Simulation summary

We ran B3LYP-D4/C-PCM on the second intermediate in the aqueous cleavage of the Ge-Si bond of Ge(OH)2-Si on an edge of a ten-atom cage cut from silicon and capped with H, as on a (100) face, with Si elsewhere (a cluster model of SiGe) by HF2⁻ (3 further explicit waters, etchant at 1 mol/L, associative path; at this point: with the bond broken and a new group on the center) and found that its Ge–Si distance to the leaving group is 4.020 Å, its new-bond length d(Ge–F) is 1.796 Å and its angle between the newly formed bond and the leaving-group bond is 148 deg.

We ran B3LYP-D4/C-PCM on aqueous-phase GeH2F-SiH3 (before any attack on the bond shown by the dash) and found that its Ge–Si distance to the leaving group is 2.395 Å.

When the third transition state in the aqueous oxidation of the Ge-Si bond of Ge(OH)3-SiH3 (a cluster model of SiGe) by peracetic acid with HF (3 further explicit waters, etchant at 1 mol/L, its parts already together, multistep oxidation; at this point: H transfer) is calculated with B3LYP-D4/C-PCM, the Ge–Si distance to the leaving group is 2.449 Å and the absolute value of the imaginary frequency is 560 cm-1.

We ran B3LYP-D4/C-PCM on transition state 2 for oxidative attack of aqueous H2O2 on the Ge-Si bond of the SiGe model cluster Ge(SiH3)2(OH)-SiH3 (3 further explicit waters, etchant at 1 mol/L, multistep oxidation; at this point: H transfer) and found that its Ge–Si distance to the leaving group is 2.409 Å and its absolute value of the imaginary frequency is 567 cm-1.